DFT results

low quartz (silicon(IV) oxide), substitutional sulfur impurity at the oxygen site, net spin 0 μB at charge +2 and 1 μB at charge +1 | HISS (remark: it has rearranged away from the named sites; the same atoms are lower as another defect) | mass-weighted displacement ΔQ between the charge states (+2/+1): 9.28 amu^½ Å | largest displacement of an atom between the charge states (+2/+1): 0.77 Å
diamond cubic Si (Fd-3m), Cr on Si's site, net spin 2 μB at charge 0 and 3 μB at charge -1 | HISS (remark: may be a broken-symmetry spin state) | mass-weighted displacement ΔQ between the charge states (0/-1): 2.14 amu^½ Å | largest displacement of an atom between the charge states (0/-1): 0.17 Å
baddeleyite-type hafnium(IV) oxide, molybdenum interstitial, net spin 1 μB at charge +3 and 2 μB at charge +2, in a metastable form at charge +3 | HISS | mass-weighted displacement ΔQ between the charge states (+3/+2): 2.00 amu^½ Å | largest displacement of an atom between the charge states (+3/+2): 0.10 Å
GaN (gallium mononitride), platinum interstitial, net spin 0 μB at charge +4 and 1 μB at charge +3 | DD-r2SCAN (remark: one charge is never the lowest (negative U)) | mass-weighted displacement ΔQ between the charge states (+4/+3): 2.42 amu^½ Å | largest displacement of an atom between the charge states (+4/+3): 0.22 Å
β-Si3N4 (P63/m), Mn on Si's site, net spin 2 μB at charge +1 and 3 μB at charge 0 | HSE06 | mass-weighted displacement ΔQ between the charge states (+1/0): 1.11 amu^½ Å | largest displacement of an atom between the charge states (+1/0): 0.11 Å
Ga replacing Hf near the interface of an amorphous HfO$_2$ layer on amorphous InGaZn$_4$O$_7$, 3.8 Å into the amorphous HfO2 from interface 1, at a site bonded to 7 O | HSE06 (remark: one site in one model; a metastable level; includes a wider rearrangement of the stack; not converged with the cell's size; its depth differs with its charge; this method missed its lab check; includes rebonding) | mass-weighted displacement ΔQ between the charge states (+1/0): 17.6 amu^½ Å
InGaZnO4 (P2/m), Zn on In's site, with its cations ordered, on the In site with 6 O neighbours at a mean 2.19 Å, net spin 1 μB at charge 0 and 0 μB at charge -1, in a metastable form at charge -1 | HSE06 | mass-weighted displacement ΔQ between the charge states (0/-1): 1.41 amu^½ Å | largest displacement of an atom between the charge states (0/-1): 0.09 Å
4H-carborundum, complex of a substitutional fluorine impurity at the carbon site and a silicon vacancy, on the hexagonal site of C and the quasi-cubic site of Si, net spin 0 μB at charge -1 and 1 μB at charge -2, in a metastable form at charge -2 | HISS | mass-weighted displacement ΔQ between the charge states (-1/-2): 1.78 amu^½ Å | largest displacement of an atom between the charge states (-1/-2): 0.35 Å
baddeleyite (zirconium(IV) oxide), substitutional mercury impurity at the zirconium site, net spin 1 μB at charge +1 and 0 μB at charge 0, in a metastable form at charge +1 | HISS | mass-weighted displacement ΔQ between the charge states (+1/0): 2.56 amu^½ Å | largest displacement of an atom between the charge states (+1/0): 0.17 Å
oxygen vacancy near the a-Al$_2$O$_3$/β-Ga$_2$O$_3$($\bar{2}$01) interface, 1.9 Å into the amorphous Al2O3 from interface 2, at a site bonded to 3 Al | HSE06 (remark: one site in one model; one charge is only metastable; a lower structure may be missing; this method missed its lab check; includes rebonding) | mass-weighted displacement ΔQ between the charge states (+2/0): 12.1 amu^½ Å
β-gallium sesquioxide (C2/m, no. 12), substitutional tellurium impurity at the oxygen site, on the O site with 3 Ga neighbours at a mean 1.91 Å, net spin 1 μB at charge +5 and 0 μB at charge +4 | HISS (remark: it has rearranged away from the named sites; one charge is never the lowest (negative U); the same atoms are lower as another defect; an unsure charge correction) | mass-weighted displacement ΔQ between the charge states (+5/+4): 5.94 amu^½ Å | largest displacement of an atom between the charge states (+5/+4): 0.50 Å
interstitial hydrogen close to the interface between Al$_2$O$_3$ and GaN(0001), 3.7 Å into the amorphous Al2O3 from interface 1, the Ga face, (0001), of GaN against Al2O3, bonded to 1 O at charge +1, bonded to 1 Al at charge -1 | HSE06 (remark: one site in one model; its depth differs with its charge; this method missed its lab check; includes rebonding) | mass-weighted displacement ΔQ between the charge states (+1/-1): 7.5 amu^½ Å